Calculated properties

tetragonal Fe4PdPt3 [P4/mmm, tetragonal] by GGA-PBEsol => density of states within about 0.4 eV of the Fermi level 0.767 states/eV per atom, spin polarisation near the Fermi level -34.61 %, largest spin moment on one atom 2.923 μB
CaS2C2O6F6 [R-3], sheet, 2 layers by r2SCAN+D3(BJ) => mean electron effective mass 0.69 electron masses
Ti4N3 [I4/mmm], neutral N vacancy (site 1 of 2), 35-atom cell, Ti-rich by N12 (remark: doubtful: it includes the strain energy of another functional's geometry) => formation energy 0.23 eV
orthorhombic copper indium sulfide [Pna21, orthorhombic], (010) face, 11.6 Å thin film by HISS => calculated smallest direct gap 2.268 eV [measured: bulk CuInS2 (chalcopyrite, I-42d): band gap 1.5 eV]